DFT results

Al2GeO5 [Cmcm, #63] by r2SCANh → calculated least direct gap 5.95 eV, density 4.39 g/cm³, energy above competing phases 61 meV/atom
LiLaNi [Cmcm, #63] by r2SCAN, with independent particles → film's extinction coefficient k at 248 nm 2.15, film's refractive index n at 248 nm 0.87